First-principles data

BiSbSTe<sub>2</sub>, atomically thin sheet | r2SCAN+rVV10 | ionization potential: 5.35 eV
hafnium(IV) oxide, slab model of the (100) surface, thickness ≈ 9 Å, Ti substituted for the outermost Hf | DFT (LDA) | ionization potential: 6.13 eV
Mg<sub>2</sub>Zn<sub>2</sub>S<sub>3</sub>Se (P3m1), (11-20) face, t<sub>film</sub> = 5.9 Å | r2SCANh | ionization potential: 6.52 eV
Zn<sub>2</sub>STe (R3m), (11-20) face, t<sub>film</sub> = 8.1 Å | DFT-PBEsol | ionization potential: 5.48 eV
Mg2CdHg2S2Te3 (Cm), (010) surface, 8.7 Å film | DFT-r2SCAN | ionization potential: 5.84 eV
W<sub>2</sub>S<sub>3</sub>Se (Pmn2<sub>1</sub>), atomically thin sheet, 3 monolayers | DFT-HSE06 (remark: doubtful) | ionization potential: 5.92 eV
Sb<sub>4</sub>SSe<sub>3</sub>Te<sub>2</sub> (Cm), atomically thin sheet, 2 monolayers | HSE06@PBE (remark: doubtful) | ionization potential: 5.81 eV
In<sub>5</sub>As<sub>3</sub>Sb<sub>2</sub> (I-4m2), (1 0 0) face, t<sub>film</sub> = 8.9 Å | DFT (LDA) | ionization potential: 4.73 eV
h-BN-type magnesium monoxide, (11-20) face, t<sub>film</sub> = 7.0 Å | DFT-PBE | ionization potential: 5.31 eV [experiment: MgO (Fm-3m): ionisation energy 6.7 eV (MIES)]
silicon(IV) oxide, slab model of the (010) surface, thickness ≈ 9 Å, Se substituted for the outermost O | DFT-PBE | ionization potential: 5.70 eV
SnSeS (Imma), (1 1 0) face, t<sub>film</sub> = 10.8 Å | PBE+D3(BJ) | ionization potential: 5.83 eV
manganese bismuth telluride MnBi<sub>2</sub>Te<sub>4</sub>, atomically thin sheet | DFT-PBEsol | ionization potential: 4.66 eV